HgO (C2/c), Au substituting for Hg, 1 in 18 / vdW-DF-C09 / calculated widest gap in the density of states around E_F: 0.845 eV / calculated HOMO-LUMO energy gap ΔE_HL: 0.000 eV; vs experiment: undoped HgO (Pnma): band gap = 2.19 eV (photoconductivity)
trigonal CrMoCN (P-3m1), (11-20) facet, film thickness 4.1 Å / HSE06 / electronic density of states near the Fermi level (within about 0.2 eV): 0.410 states/eV per atom
Ga4Al4N7As (Cm) / r²SCAN-L / electronic density of states near the Fermi level (within about 0.4 eV): 0.035 states/eV per atom
Cd2Hg8Se3S5Te2 (C2) / LDA / calculated band gap: 0.0 eV
Rh4Co (C2/m), (001) surface, 16.8 Å film / PBEsol / vacuum work function: 5.0 eV
monoclinic Cu2Ge3O8 (C2/m), (100) facet, film thickness 9.6 Å / HLE16 (remark: not the ground state) / vacuum work function: 7.8 eV
Ta4V2C3 (P3m1), neutral O interstitial, 36-atom cell / r2SCAN / electronic density of states near the Fermi level (within about 0.4 eV): 0.411 states/eV per atom
monoclinic Ba3Mg3CdAu4 (Cm) / r2SCAN / density: 7.724 g cm⁻³ / average nearest-neighbor distance: 2.977 Å / cell length a: 17.79 Å / length of lattice vector b: 4.491 Å / unit-cell edge length c: 8.440 Å / cell angle beta (conventional cell): 118.0 °
trigonal CrTi2MoN4 (P3m1), (11-20) facet, film thickness 5.6 Å / PBEsol / E_surf: 2.5 J/m²
MoAlN2 (P3m1), C substituting for N (next to 3 Al and 1 Mo), 25% C / MS-B86bl / electronic density of states near the Fermi level (within about 0.4 eV): 0.431 states/eV per atom
tetragonal SrAu2ZnSn (I-4m2), neutral Sn vacancy, relative to the pure elements, supercell of 25 atoms / HSE06 (remark: doubtful: it includes the strain energy of another functional's geometry) / defect formation energy: 1.3 eV
monoclinic ZrTi2MoN2 (P2/m), neutral H at an interstitial site, relative to the pure elements, supercell of 24 atoms / r2SCAN / defect formation energy: -0.4 eV
rhombohedral HfCoNiSi3 (R3m), neutral Co self-interstitial, 24-atom simulation cell / BLYP / electronic density of states near the Fermi level (within about 0.4 eV): 0.400 states/eV per atom
TaPt5, (110) film, about 14 Å thick ({311} on the underlying cubic axes), with Pd for the outermost Pt / HSE06 / calculated band gap: 0.0 eV
AgGaSn2 (P4/mmm), Ge substituting for Sn, 5% Ge / r2SCAN (remark: doubtful) / electronic density of states near the Fermi level (within about 0.4 eV): 0.347 states/eV per atom
Ca3Cu7Ga2 (C2/m), Si substituting for Ga, 1 in 6 / SOGGA / electronic density of states near the Fermi level (within about 0.4 eV): 0.465 states/eV per atom